3C-silicon carbide (space group F-43m, cubic), substitutional vanadium impurity at the Si site, 3C polytype, charge -1, spin 1, about Td symmetry, nucleus: C with 4 Si at 1.88 to 1.90 Å, 3.61 Å from the atom with the most spin, mean of 12 alike / hybrid DFT (HSE06) / isotropic HFCC for ¹³C: -0.08 MHz / axial component b of the carbon-13 hyperfine tensor (A∥ = a + 2b): 0.43 MHz / Voronoi spin population of the atom: 0.000 electrons
C (space group Fd-3m), Mn on C's site, charge 0, spin 1/2, about D2d symmetry, nucleus: C with 4 C at 1.54 to 1.55 Å, 2.96 Å from the atom with the most spin, mean of 8 alike / r2SCAN on HSE06 geometries (remark: in a test radical the isotropic part was over 25% off the all-electron value) / isotropic HFCC for ¹³C: -1.67 MHz / axial component b of the carbon-13 hyperfine tensor (A∥ = a + 2b): 0.81 MHz
zinc-blende gallium arsenide (space group F-43m, cubic), C–vacancy defect pair (C_{As}–V_{As}), charge -1, spin 1/2, about C1 symmetry, nucleus: C with 4 Ga at 1.98 to 2.07 Å, part of the defect, 4.67 Å from the atom with the most spin / hybrid DFT (HSE06) (remark: this charge is never the stable one) / isotropic HFCC for ¹³C: 0.08 MHz / axial component b of the carbon-13 hyperfine tensor (A∥ = a + 2b): 0.31 MHz / Voronoi spin population of the atom: 0.002 electrons / p-orbital spin population in the atom's PAW sphere: 0.001 electrons
h-BN (space group P63/mmc), C on B's site next to interstitial H, at the measured lattice, charge +1, spin 1/2, about C3v symmetry, nucleus: C with 1 H at 1.20 Å and 3 N at 1.43 Å, part of the defect, 1.2 Å from the atom with the most spin / hybrid DFT (HSE06) (remark: this charge is never the stable one) / isotropic HFCC for ¹³C: -4.93 MHz / axial component b of the carbon-13 hyperfine tensor (A∥ = a + 2b): 15.1 MHz / Voronoi spin population of the atom: 0.047 electrons / s contribution to the site's PAW-sphere spin magnetisation: 0.001 electrons / p-orbital spin population in the atom's PAW sphere: 0.056 electrons
wurtzite aluminum nitride (space group P63mc, hexagonal), Be–C defect pair (Be_{Al}–C_{N}), charge +1, spin 1/2, about Cs symmetry, nucleus: C with 1 N at 1.53 Å, 1 Be at 1.85 Å and 3 Al at 1.94 to 2.23 Å, part of the defect and with the most spin / hybrid DFT (HSE06) (remark: this charge is never the stable one) / isotropic HFCC for ¹³C: 39.8 MHz / axial component b of the carbon-13 hyperfine tensor (A∥ = a + 2b): 52.6 MHz / Voronoi spin population of the atom: 0.563 electrons / s contribution to the site's PAW-sphere spin magnetisation: 0.016 electrons / p-orbital spin population in the atom's PAW sphere: 0.283 electrons
HfZrO4 (HZO) (space group Pc, monoclinic), C–La defect pair (C_{O}–La_{Hf}), polar orthorhombic phase, Hf and Zr in alternate (001) planes, charge 0, spin 1/2, on the O site with 2 Hf and 2 Zr at a mean 2.19 Å, about C1 symmetry, nucleus: C with 1 O at 1.40 Å, 2 Zr at 2.15 to 2.59 Å, 1 Hf at 2.17 Å and 1 La at 2.58 Å, part of the defect and with the most spin / r2SCAN on HSE06 geometries (remark: this charge is never the stable one; in a test radical the isotropic part was over 25% off the all-electron value) / isotropic HFCC for ¹³C: 89.2 MHz / axial component b of the carbon-13 hyperfine tensor (A∥ = a + 2b): 57.2 MHz
alpha-Al2O3 (space group R-3c), C on Al's site next to Ga on Al's site, charge +2, spin 1/2, about C1 symmetry, nucleus: C with 3 O at 1.28 to 1.30 Å, part of the defect, 2.87 Å from the atom with the most spin / r2SCAN on HSE06 geometries (remark: in a test radical the isotropic part was over 25% off the all-electron value) / isotropic HFCC for ¹³C: -0.01 MHz / axial component b of the carbon-13 hyperfine tensor (A∥ = a + 2b): 0.70 MHz